First-principles data

the aqueous oxidation of the Si-Ge bond of Si(GeH3)(OH)2-GeH3 (a cluster model of SiGe) by HOCl (3 further explicit waters, etchant at 1 mol/L, multistep oxidation) was studied in ωB97M-V/C-PCM//B3LYP-D4 (remark: this method missed its lab check; the change with temperature is unreliable; ωB97M-V's barriers for Ge and SiGe are far above those from measured etch rates), where its per-bond log10 TST rate (rate in s⁻¹) for 1 M etchant at T = 80 °C equals -2.9.
Within r2SCAN-D4/SMD//B3LYP-D4, the aqueous cleavage of the Si-N bond of Si(NHSiH3)2(OH)-NHSiH3 (a cluster model of silicon nitride) by F⁻ with NH4⁺ (3 further explicit waters, etchant at 1 mol/L, its parts already together, associative path) (remark: this method missed its lab check; the change with temperature is unreliable; a lower path may exist; ωB97M-V's Si-N barriers are far below those from measured etch rates) is found to have a log10 of the Eyring rate constant per bond (s⁻¹) at 80 °C and 1 M preassociated etchant of -0.2.
Within DLPNO-CCSD(T)/CBS//B3LYP-D4 plus ωB97M-V/SMD solvation, the aqueous cleavage of the Si-N bond of SiF3-NHSiH3 (a cluster model of silicon nitride) by H3PO4 (3 further explicit waters, etchant at 1 mol/L, associative path) (remark: this method missed its lab check; the change with temperature is unreliable; ωB97M-V's Si-N barriers are far below those from measured etch rates) is found to have a per-bond log10 TST rate (rate in s⁻¹) for 1 M etchant at T = 80 °C of 5.4 and a per-bond log10 TST rate (rate in s⁻¹) for 1 M etchant at T = 160 °C of 4.9.
Within r2SCAN-D4/SMD//B3LYP-D4, hydrolytic cleavage of the molybdenum–oxygen bond of the MoO₃ model compound MoO₂(OH)-OMoO₂OH by H₃O⁺ in aqueous acid (3 further explicit waters, etchant at 1 mol/L, hydrolysis) (remark: this method missed its lab check; the change with temperature is unreliable; rough, as its top isn't a saddle; probably too high, as the hydronium must stay beside the bond; the metal has fewer neighbors than in many solids, so may react far more easily than its film; the metal may hold too few waters; ωB97M-V's barriers on metals are below measured ones; forms with a further bridge, which can be much lower, were left out) is found to have a per-bond log10 TST rate (rate in s⁻¹) for 1 M etchant at T = 80 °C of 3.9 and a per-bond log10 TST rate (rate in s⁻¹) for 1 M etchant at T = 160 °C of 3.5.
Within PBE0-D3(BJ)/SMD//B3LYP-D4, Ge–O bond cleavage in Ge(OH)₃-OSiH₃ (a cluster model of SiGe oxide) by HF in aqueous solution (3 further explicit waters, etchant at 1 mol/L, associative path) (remark: this method missed its lab check; the change with temperature is unreliable) is found to have a per-bond log10 TST rate (rate in s⁻¹) for 1 M etchant at T = 80 °C of 6.0.
Within PBE0-D3(BJ)/SMD//B3LYP-D4, the aqueous reaction Si(OH)₃-NHSiF₃ + OH⁻ (Si–N scission, SiN_x cluster model) (3 further explicit waters, etchant at 1 mol/L, associative path) (remark: this method missed its lab check; the change with temperature is unreliable; a lower path may exist; ωB97M-V's Si-N barriers are far below those from measured etch rates) is found to have a per-bond log10 TST rate (rate in s⁻¹) for 1 M etchant at T = 80 °C of -0.4.
the aqueous SiF₃-CH₂SiH₃ + HF reaction (Si-C cleavage, SiC or SiCO cluster model) (3 further explicit waters, etchant at 1 mol/L, associative path) was studied in DLPNO-CCSD(T)/CBS//B3LYP-D4 plus ωB97M-V/SMD solvation (remark: this method missed its lab check; the change with temperature is unreliable), where its per-bond log10 TST rate (rate in s⁻¹) for 1 M etchant at T = 80 °C equals -11.1.
Within ωB97M-V/C-PCM//B3LYP-D4, the aqueous cleavage of the Ge-Ge bond of GeH3-GeH3 (a cluster model of germanium) by HF (3 further explicit waters, etchant at 1 mol/L, direct path with no adduct) (remark: this method missed its lab check; the change with temperature is unreliable; ωB97M-V's barriers for Ge and SiGe are far above those from measured etch rates) is found to have a per-bond log10 TST rate (rate in s⁻¹) for 1 M etchant at T = 80 °C of -12.8.
Within ωB97M-V/C-PCM//B3LYP-D4, Si–N bond cleavage in Si(OH)₃-NHSi(CH₃)₃ (a cluster model of SiCN) by OH⁻ in aqueous solution (3 further explicit waters, etchant at 1 mol/L, associative path) (remark: this method missed its lab check; the change with temperature is unreliable; ωB97M-V's Si-N barriers are far below those from measured etch rates) is found to have a per-bond log10 TST rate (rate in s⁻¹) for 1 M etchant at T = 80 °C of 2.8.
Within PBE0-D3(BJ)/SMD//B3LYP-D4, the aqueous Y(OH)F(H₂O)-OY(OH)₂(H₂O) + H₃PO₄ reaction (Y–O cleavage, Y₂O₃ cluster model) (3 further explicit waters, etchant at 1 mol/L, a path on which the metal first binds the new group) (remark: this method missed its lab check; the change with temperature is unreliable; the vibrations don't confirm a saddle; the metal has fewer neighbors than in many solids, so may react far more easily than its film; the metal may hold too few waters; ωB97M-V's barriers on metals are below measured ones; forms with a further bridge, which can be much lower, were left out) is found to have a per-bond log10 TST rate (rate in s⁻¹) for 1 M etchant at T = 80 °C of 8.3 and a per-bond log10 TST rate (rate in s⁻¹) for 1 M etchant at T = 160 °C of 9.3.
the aqueous oxidation of the Si-H bond of Si(AsH2)(SiH3)(OH)-H (a cluster model of silicon with arsenic) by H2O2 (3 further explicit waters, etchant at 1 mol/L, multistep oxidation) was studied in PBE0-D3(BJ)/SMD//B3LYP-D4 (remark: this method missed its lab check; the change with temperature is unreliable), where its per-bond log10 TST rate (rate in s⁻¹) for 1 M etchant at T = 80 °C equals -4.5.
Within LC-ωPBE-D3(BJ)/SMD//B3LYP-D4, the aqueous reaction Si(NH₂)₂F-NHSiH₃ + NH₂O⁻ (Si–N scission, SiN_x cluster model) (3 further explicit waters, etchant at 1 mol/L, associative path) (remark: this method missed its lab check; the change with temperature is unreliable; probably overstates the barrier, as another protonated group would leave first; ωB97M-V's Si-N barriers are far below those from measured etch rates) is found to have a per-bond log10 TST rate (rate in s⁻¹) for 1 M etchant at T = 80 °C of 3.6.